Computed values

tetragonal TiFeRh6 in No. 123 | r²SCAN | average net Bader charge per Ti atom 1.56 e | average net Bader charge per Fe atom 0.78 e | average net Bader charge per Rh atom -0.39 e
tetragonal Sc3MgCu2 in No. 123 | r²SCAN | average net Bader charge per Sc atom 1.33 e | average net Bader charge per Mg atom -0.14 e | average net Bader charge per Cu atom -1.92 e
CePdAl in P-62m | r²SCAN | average net Bader charge per Ce atom 1.35 e | average net Bader charge per Pd atom -1.94 e | average net Bader charge per Al atom 0.60 e
Ba2SnTe4 in P21/c | r2SCAN+rVV10 | average net Bader charge per Ba atom 1.44 e | average net Bader charge per Sn atom 0.73 e | average net Bader charge per Te atom -0.90 e
rhombohedral Rb4K3LiBr8 in No. 166 | r2SCAN+rVV10 | average net Bader charge per Rb atom 0.83 e | average net Bader charge per K atom 0.83 e | average net Bader charge per Li atom 0.94 e | average net Bader charge per Br atom -0.84 e
monoclinic Na2Cu2SnS4 in No. 12 | r²SCAN | average net Bader charge per Na atom 0.87 e | average net Bader charge per Cu atom 0.45 e | average net Bader charge per Sn atom 1.61 e | average net Bader charge per S atom -1.06 e
orthorhombic Sc3Fe4Si4 in No. 71 | r²SCAN | average net Bader charge per Sc atom 1.55 e | average net Bader charge per Fe atom -0.19 e | average net Bader charge per Si atom -0.98 e
triclinic C9H12N8 in No. 2 | r2SCAN+rVV10 | average net Bader charge per C atom 0.89 e | average net Bader charge per H atom 0.25 e | average net Bader charge per N atom -1.37 e
monoclinic CsGeI3 in No. 12 | r2SCAN+rVV10 | average net Bader charge per Cs atom 0.85 e | average net Bader charge per Ge atom 0.75 e | average net Bader charge per I atom -0.53 e
KCuHfF7 in Cmcm | r2SCAN+U | average net Bader charge per K atom 0.92 e | average net Bader charge per Cu atom 1.47 e | average net Bader charge per Hf atom 2.92 e | average net Bader charge per F atom -0.76 e
monoclinic Y6ScAl2 in No. 12 | r²SCAN | average net Bader charge per Y atom 0.56 e | average net Bader charge per Sc atom 1.01 e | average net Bader charge per Al atom -2.09 e
orthorhombic CaAuInAl in No. 36 | r²SCAN | average net Bader charge per Ca atom 1.38 e | average net Bader charge per Au atom -2.16 e | average net Bader charge per In atom -0.18 e | average net Bader charge per Al atom 0.96 e
α-PtO2 in No. 164 | r2SCAN+rVV10 | average net Bader charge per Pt atom 1.59 e | average net Bader charge per O atom -0.80 e
LaCuSnS3 in Pnma | r²SCAN | average net Bader charge per La atom 1.89 e | average net Bader charge per Cu atom 0.48 e | average net Bader charge per Sn atom 1.09 e | average net Bader charge per S atom -1.16 e
SnTcF6 in R-3 | r²SCAN | average net Bader charge per Sn atom 1.76 e | average net Bader charge per Tc atom 2.42 e | average net Bader charge per F atom -0.70 e
monoclinic Yb2P2O7 in No. 12 | r²SCAN | average net Bader charge per Yb atom 1.69 e | average net Bader charge per P atom 3.89 e | average net Bader charge per O atom -1.59 e